Calculated properties

We ran DD-r2SCAN on the Li_i–Sn_Hf pair in monoclinic HfO2 (M_tot = 0 μ_B at q = +1, M_tot = 1 μ_B at q = 0) (remark: one charge is never the lowest (negative U)) and found that its mass-weighted structural difference ΔQ = (Σ m_i ΔR_i²)^½ between charge states +1 and 0 is 2.46 amu^½ Å and its largest atomic displacement between the +1 and 0 charge states is 0.28 Å.

When Mg_Sc in cubic Sc2O3 (space group Ia-3) (Sc site, CN = 6 (O), d_avg = 2.12 Å, M = 1 μB (q = 0), 0 μB (q = -1), metastable at q = -1) is calculated with HSE06 (remark: the same atoms are lower as another defect), the mass-weighted structural difference ΔQ = (Σ m_i ΔR_i²)^½ between charge states 0 and -1 is 2.15 amu^½ Å and the largest atomic displacement between the 0 and -1 charge states is 0.22 Å.

When P_Al in wurtzite AlN (M_tot = 1 μ_B at q = -3, M_tot = 0 μ_B at q = -4) is calculated with r2SCAN (remark: one charge is never the lowest (negative U); an unsure charge correction; one charge would lose its carrier to a band), the mass-weighted structural difference ΔQ = (Σ m_i ΔR_i²)^½ between charge states -3 and -4 is 1.45 amu^½ Å and the largest atomic displacement between the -3 and -4 charge states is 0.20 Å.

When the V_O–F_O pair in corundum (Al2O3) (M_tot = 0 μ_B at q = -1, M_tot = 1 μ_B at q = -2) is calculated with r2SCAN (remark: the same atoms are lower as another defect), the mass-weighted structural difference ΔQ = (Σ m_i ΔR_i²)^½ between charge states -1 and -2 is 1.86 amu^½ Å and the largest atomic displacement between the -1 and -2 charge states is 0.21 Å.

We ran r2SCAN on Mg_Ge in α-quartz GeO2 (M_tot = 1 μ_B at q = -1, M_tot = 0 μ_B at q = -2) and found that its mass-weighted structural difference ΔQ = (Σ m_i ΔR_i²)^½ between charge states -1 and -2 is 3.09 amu^½ Å and its largest atomic displacement between the -1 and -2 charge states is 0.21 Å.

We ran r2SCAN on Si on C's site next to interstitial F in 4H-SiC (space group P63mc) (on the quasi-cubic site of C, net spin 1 μB at charge +2 and 0 μB at charge +1, in a metastable form at charge +1) (remark: one charge is never the lowest (negative U); one charge would lose its carrier to a band) and found that its mass-weighted structural difference ΔQ = (Σ m_i ΔR_i²)^½ between charge states +2 and +1 is 1.78 amu^½ Å and its largest atomic displacement between the +2 and +1 charge states is 0.22 Å.

When the V_Zn–Al_Ga pair in InGaZnO4 (space group P2/m) (ordered cation arrangement, net magnetization 0 μB (q = 0), 1 μB (q = -1), local-minimum rather than ground-state structure for q = 0) is calculated with r2SCAN (remark: one charge is never the lowest (negative U); may be a broken-symmetry spin state), the mass-weighted structural difference ΔQ = (Σ m_i ΔR_i²)^½ between charge states 0 and -1 is 0.86 amu^½ Å and the largest atomic displacement between the 0 and -1 charge states is 0.05 Å.

We ran HISS on the V_Si–P_Si pair in low quartz (SiO2) (M_tot = 1 μ_B at q = 0, M_tot = 0 μ_B at q = -1, metastable state at q = 0) and found that its mass-weighted structural difference ΔQ = (Σ m_i ΔR_i²)^½ between charge states 0 and -1 is 2.06 amu^½ Å and its largest atomic displacement between the 0 and -1 charge states is 0.17 Å.

We ran DD-r2SCAN on Al on Si's site in ZrSiO4 (space group I41/amd) (net spin 2 μB at charge +1 and 1 μB at charge 0) (remark: the same atoms are lower as another defect) and found that its mass-weighted structural difference ΔQ = (Σ m_i ΔR_i²)^½ between charge states +1 and 0 is 2.49 amu^½ Å and its largest atomic displacement between the +1 and 0 charge states is 0.19 Å.

We ran DD-r2SCAN on Ga on As's site next to a vacancy of As in zinc-blende GaAs (space group F-43m) (net spin 0 μB at charge +1 and 1 μB at charge 0, in a metastable form at charge 0) and found that its mass-weighted structural difference ΔQ = (Σ m_i ΔR_i²)^½ between charge states +1 and 0 is 6.82 amu^½ Å and its largest atomic displacement between the +1 and 0 charge states is 0.56 Å.

We ran HISS on Rh_Ti in tetragonal SrTiO3 (M_tot = 1 μ_B at q = 0, M_tot = 0 μ_B at q = -1) (remark: depends on the cell's size; may include a distortion of the host itself) and found that its mass-weighted structural difference ΔQ = (Σ m_i ΔR_i²)^½ between charge states 0 and -1 is 2.13 amu^½ Å and its largest atomic displacement between the 0 and -1 charge states is 0.09 Å.

We ran HSE06 on Cd_C in C (space group Fd-3m) (M_tot = 3 μ_B at q = +1, M_tot = 2 μ_B at q = 0) and found that its mass-weighted structural difference ΔQ = (Σ m_i ΔR_i²)^½ between charge states +1 and 0 is 0.57 amu^½ Å and its largest atomic displacement between the +1 and 0 charge states is 0.04 Å.

We ran DD-r2SCAN on As_O in monoclinic ZrO2 (space group P2_1/c) (O site, CN = 3 (Zr), d_avg = 2.09 Å, M = 0 μB (q = +1), 1 μB (q = 0), metastable at q = +1) (remark: it has rearranged away from the named sites; one charge is never the lowest (negative U)) and found that its mass-weighted structural difference ΔQ = (Σ m_i ΔR_i²)^½ between charge states +1 and 0 is 4.96 amu^½ Å and its largest atomic displacement between the +1 and 0 charge states is 0.48 Å.

When the V_Si–B_Si pair in zinc blende SiGe (space group F-43m) (ordered alloy, total magnetic moment 0 μB for q = +1 and 1 μB for q = 0) is calculated with HISS (remark: the same atoms are lower as another defect), the mass-weighted structural difference ΔQ = (Σ m_i ΔR_i²)^½ between charge states +1 and 0 is 3.76 amu^½ Å and the largest atomic displacement between the +1 and 0 charge states is 0.26 Å.

We ran HSE06 on Ti_In in ZB InP (M_tot = 0 μ_B at q = +1, M_tot = 1 μ_B at q = 0) and found that its mass-weighted structural difference ΔQ = (Σ m_i ΔR_i²)^½ between charge states +1 and 0 is 1.50 amu^½ Å and its largest atomic displacement between the +1 and 0 charge states is 0.07 Å.

We ran r2SCAN on F on O's site in wurtzite BeO (space group P63mc) (net spin 1 μB at charge 0 and 0 μB at charge -1) (remark: one charge is never the lowest (negative U)) and found that its mass-weighted structural difference ΔQ = (Σ m_i ΔR_i²)^½ between charge states 0 and -1 is 3.06 amu^½ Å and its largest atomic displacement between the 0 and -1 charge states is 0.53 Å.

When Fe_B in BN (space group F-43m) (M_tot = 5 μ_B at q = 0, M_tot = 4 μ_B at q = -1) is calculated with HSE06, the mass-weighted structural difference ΔQ = (Σ m_i ΔR_i²)^½ between charge states 0 and -1 is 0.35 amu^½ Å and the largest atomic displacement between the 0 and -1 charge states is 0.03 Å.

When the H_i–Sc_Hf pair in HfZrO4 (space group Pc) (M_tot = 1 μ_B at q = +1, M_tot = 0 μ_B at q = 0, metastable state at q = +1) is calculated with DD-r2SCAN, the mass-weighted structural difference ΔQ = (Σ m_i ΔR_i²)^½ between charge states +1 and 0 is 2.75 amu^½ Å and the largest atomic displacement between the +1 and 0 charge states is 0.18 Å.

When interstitial O near the interface of amorphous HfO2 on amorphous InGaZn4O7 (0.1 Å into the amorphous HfO2 from interface 2, bonded to 1 O at charge +2, bonded to 2 Hf + 1 In at charge -2) is calculated with HSE06 (remark: one site in one model; one charge is only metastable; the defect moves or rebonds away from this site; its depth differs with its charge; this method missed its lab check; includes rebonding), the mass-weighted atomic displacement on charge capture or emission, ΔQ (0/-1) is 21.7 amu^½ Å.

When the N_Si–Au_Si pair in c-Si (M_tot = 1 μ_B at q = +1, M_tot = 2 μ_B at q = 0) is calculated with DD-r2SCAN (remark: the spin is unsure), the mass-weighted structural difference ΔQ = (Σ m_i ΔR_i²)^½ between charge states +1 and 0 is 1.58 amu^½ Å and the largest atomic displacement between the +1 and 0 charge states is 0.09 Å.

We ran HSE06 on the Zn_Ga–Be_Ga pair in wurtzite GaN (space group P6_3mc) (M_tot = 1 μ_B at q = -1, M_tot = 0 μ_B at q = -2) (remark: the pair isn't bound at some charges) and found that its mass-weighted structural difference ΔQ = (Σ m_i ΔR_i²)^½ between charge states -1 and -2 is 1.93 amu^½ Å and its largest atomic displacement between the -1 and -2 charge states is 0.19 Å.

When interstitial O near the interface of Al2SiO5 on GaN(0001) (1.3 Å into the GaN from interface 2, the N face, (000-1), of GaN against Al2SiO5, bonded to 4 Ga at charge +2, bonded to 3 Ga at charge -2) is calculated with HSE06 (remark: one site in one model; includes a wider rearrangement of the stack; the defect moves or rebonds away from this site; its depth differs with its charge; this method missed its lab check; includes rebonding), the mass-weighted atomic displacement on charge capture or emission, ΔQ (+2/0) is 17.7 amu^½ Å.

When Fe on Zn's site in zinc-blende ZnSe (space group F-43m) (net spin 5 μB at charge +1 and 4 μB at charge 0) is calculated with DD-r2SCAN, the mass-weighted structural difference ΔQ = (Σ m_i ΔR_i²)^½ between charge states +1 and 0 is 1.82 amu^½ Å and the largest atomic displacement between the +1 and 0 charge states is 0.06 Å.

When Bi_Hf in HfSiO4 (space group I4_1/amd) (M_tot = 1 μ_B at q = 0, M_tot = 0 μ_B at q = -1) is calculated with HISS, the mass-weighted structural difference ΔQ = (Σ m_i ΔR_i²)^½ between charge states 0 and -1 is 1.56 amu^½ Å and the largest atomic displacement between the 0 and -1 charge states is 0.09 Å.